Computed values

| Crystal | Space group | Theory | Result |
|---|---|---|---|
| hexagonal Fe₆GaBi | P6̄m2 | DFT-LDA | energy of formation 0.16 eV per atom |
| cubic Ba₂Ta₂O₇ | Fd3̄m | LDA (VWN) | calculated smallest direct gap 1.099 eV |